[hybrid DFT (HSE06)] Fe4CoGa (P4/mmm), (101) slab, 10.8 Å thick layer: near-Fermi-level density of states (DOS, window half-width ≈ 0.2 eV) = 0.268 states/eV per atom, spin polarization P close to the Fermi level = -18.33 %, largest on-site spin moment = 3.273 Bohr magnetons
[MACE-MPA-0 (machine-learned potential)] Pt2NiAl3 (R3m), In_Al (site 1 of 3), 1 out of 12: substitution energy = 1.2 eV
[rev-vdW-DF2] W3O8 (P2/c): near-Fermi-level density of states (DOS, window half-width ≈ 0.4 eV) = 0.426 states/eV per atom
[DFT-PBEsol] Cs2AgCoI4Cl2 (C2/m): formation energy from the elements = -1.0 eV atom⁻¹
[hybrid DFT (HSE06)] hexagonal WSi2 (P6222), Be substituting for Si, 1 in 18: theoretical largest eigenvalue gap in the neighborhood of the Fermi level = 0.258 eV, theoretical energy gap between occupied and unoccupied states = 0.000 eV; vs measured: WSi2 (hexagonal, P6222): band gap 0.4 eV (film, resistivity vs temperature)
[HSEsol] Zr2Mo3Ge4 (P21/c), (010) surface, 10.2 Å film (remark: doubtful: it includes the strain energy of another functional's geometry): surface energy γ = 2.1 J m-2
[DFT-PBEsol] InAl2P2As, (100) surface slab, film thickness ~8 Å, plane indexed on the ordered lattice, Sb replacing the outermost As atoms: conduction band minimum below the vacuum level = 4.2 eV
[r²SCAN+SOC] Ti6VSb2 (P-62m), neutral vanadium antisite on the Sb site, vs. pure elements, 27 atoms/cell (remark: doubtful: it includes the strain energy of another functional's geometry): defect formation energy = 2.6 eV
[DFT-PBEsol] Ga5AlN6 (Pmm2), Ge_Ga (site 1 of 3), 1 out of 20: substitution energy = 1.9 eV
[DFT (r2SCAN)] TiNbGe (P4/nmm), Mn substituting for Ti, 1 in 8: substitution energy = 0.9 eV
[DFT (LDA)] LaTlSeTe (R3m), (11-20) slab, 11.2 Å thick layer: theoretical direct gap Eg,dir = 1.415 eV
[DFT-PBEsol] Ca2NiC2 (P-3m1), (010) slab, 8.9 Å thick layer: workfunction = 3.0 eV